Simulation summary

pristine (0001) facet of Ti, ordered monolayer of the phosphonic acid C10H6F17O3P (R-PO(OH)2 → RPO3H* + ½ H2, R = 1H,1H,2H,2H-perfluorodecyl), 2.69 × 10¹⁴ molecules/cm², 1 per cell | BEEF-vdW on rev-vdW-DF2 geometries (remark: this kind of calculation missed its lab check; r2SCAN+rVV10's magnetism here may be an artefact; such changes were mostly too negative; a packing that reacted further is lower, so the layer may not last; without spin, though the layer may be magnetic) | change in work function after coating (Δφ) -0.83 eV
bare MgO(100) surface, ordered monolayer of C6H6O (R-OH → RO* + H*, R = phenyl, H* on a surface anion), 3.25 × 10¹⁴ molecules/cm², 2 per cell | r²SCAN+rVV10 on rev-vdW-DF2 geometries (remark: this kind of calculation missed its lab check; such changes were mostly too negative; protons moved, so the layer isn't quite the equation's product) | vacuum level shift ΔE_vac on coating, excluding band bending 0.66 eV
clean h-La2O3(0001) surface, ordered monolayer of the amine C10H6F17N (R-NH2 → RNH2*, R = 1H,1H,2H,2H-perfluorodecyl), 3.74 × 10¹⁴ molecules/cm², 2 per cell | rev-vdW-DF2 (remark: this kind of calculation missed its lab check; such changes were mostly too negative) | vacuum level shift ΔE_vac on coating, excluding band bending -0.36 eV
pristine (10-10) surface of wurtzite ZnO, ordered monolayer of the amine C6H7N (R-NH2 → RNH2*, R = phenyl), 3.98 × 10¹⁴ molecules/cm², 2 per cell | optB88-vdW on rev-vdW-DF2 geometries (remark: this kind of calculation missed its lab check; such changes were mostly too negative) | vacuum level shift ΔE_vac on coating, excluding band bending -1.93 eV
bare m-ZrO2(-111) surface, ordered monolayer of the phosphonic acid C12H24F3O3P (R-PO(OH)2 → RPO3H* + H*, R = 12,12,12-trifluorododecyl, H* on a surface anion), 4.51 × 10¹⁴ molecules/cm², 2 per cell | optB88-vdW on rev-vdW-DF2 geometries (remark: this kind of calculation missed its lab check; such changes were mostly too negative; a proton has passed between the heads, so the equation gives their average form) | vacuum level shift ΔE_vac on coating, excluding band bending 0.80 eV
bare Ir(111), ordered monolayer of the carboxylic acid C12H24O3 (R-COOH → RCOO* + ½ H2, R = 11-hydroxyundecyl), 5.24 molecules per nm², 1 per cell | rev-vdW-DF2 (remark: this kind of calculation missed its lab check; such changes were mostly too negative) | change in work function after coating (Δφ) -1.97 eV
adsorbate-free α-Al2O3(1-102), ordered monolayer of the thiol C18H38S (R-SH → RS* + H*, R = octadecyl, H* on a surface anion), 4.11 × 10¹⁴ molecules/cm², 1 per cell | r²SCAN+rVV10 on rev-vdW-DF2 geometries (remark: this kind of calculation missed its lab check; such changes were mostly too negative) | vacuum level shift ΔE_vac on coating, excluding band bending 0.31 eV
bare AlN(10-10), ordered monolayer of the thiol C12H10S (R-SH → RS* + H*, R = biphenyl-4-yl, H* on a surface anion), 3.24 molecules per nm², 1 per cell | optB88-vdW on rev-vdW-DF2 geometries (remark: this kind of calculation missed its lab check; such changes were mostly too negative) | vacuum level shift ΔE_vac on coating, excluding band bending -0.47 eV
bare tetragonal SrTiO3(001), SrO-ended, ordered monolayer of the amine C12H27N (R-NH2 → RNH2*, R = dodecyl), 4.95 × 10¹⁴ molecules/cm², 3 per cell | r²SCAN+rVV10 on rev-vdW-DF2 geometries (remark: this kind of calculation missed its lab check; such changes were mostly too negative) | vacuum level shift ΔE_vac on coating, excluding band bending -0.35 eV
pristine (110) facet of Ta, ordered monolayer of the amine C18H39N (R-NH2 → RNH2*, R = octadecyl), 4.35 × 10¹⁴ molecules/cm², 1 per cell | r²SCAN+rVV10 on rev-vdW-DF2 geometries (remark: this kind of calculation missed its lab check; such changes were mostly too negative) | change in work function after coating (Δφ) -2.99 eV
pristine (111) facet of Rh, ordered monolayer of the phosphonic acid C6H6F9O3P (R-PO(OH)2 → RPO3H* + ½ H2, R = 1H,1H,2H,2H-perfluorohexyl), 2.68 × 10¹⁴ molecules/cm², 1 per cell | r²SCAN+rVV10 on rev-vdW-DF2 geometries (remark: this kind of calculation missed its lab check; such changes were mostly too negative) | change in work function after coating (Δφ) -0.02 eV
pristine (111) facet of Pt, ordered monolayer of the phosphonic acid C10H6F17O3P (R-PO(OH)2 → RPO3* + H2, R = 1H,1H,2H,2H-perfluorodecyl), 3.75 × 10¹⁴ molecules/cm², 1 per cell | r²SCAN+rVV10 on rev-vdW-DF2 geometries (remark: this kind of calculation missed its lab check; such changes were mostly too negative) | change in work function after coating (Δφ) 0.71 eV